Calculated properties

Q: What does DFT (LDA) give for NaScHgCd [P4mm]?
A: The calculated band gap E$_{g}$ is 0.00 eV.

Q: What does MACE-MPA-0 (machine-learned potential) give for HfZr2VN4 [Cmmm]?
A: The transverse wave speed c$_{T}$ in a polycrystalline solid is 3.724 km s⁻¹ and the Θ$_{D}$ (elastic) is 548.6 K.

Q: What does DFT-PBEsol give for a neutral antimony self-interstitial (Sb$_{i}$) in InGaAlSb$_{3}$ [Imm2] (supercell of 30 atoms)?
A: The maximum host-atom displacement is 1.602 Å.

Task: estimate the DFT-PBEsol result for a neutral arsenic monovacancy (V$_{As}$) in In$_{3}$PAs$_{2}$ [I-4m2] (referenced to the elemental phases, 30 atoms per supercell, biaxial ε$_{∥}$ = -1.5% in (001)).
Answer: E$_{f}$ 2.15 eV

Task: estimate the PBE+D4 result for a sheet of InGaSSe [R3m] (3 layers) (remark: doubtful).
Answer: E$_{vac}$ − E$_{CBM}$ 4.93 eV

Task: estimate the PBE0@PBE result for a 2D slab of ordered In$_{0.5}$Ga$_{0.5}$Se [P3m1] (3L) (remark: doubtful).
Answer: valence band maximum below the vacuum level 6.37 eV

Q: What does DFT (r2SCAN) give for substitutional niobium on the tungsten site (Nb$_{W}$) (site 2 of 2) in WN [P6$_{3}$/mmc] (1 out of 16) (remark: doubtful)?
A: The substitution energy is -2.23 eV.

Q: What does hybrid DFT (HSE06) give for a (11-20)-oriented Al$_{3}$AsSb$_{2}$ surface [P3m1] (4.2 Å thick)?
A: The E$_{vac}$ − E$_{CBM}$ is 3.51 eV.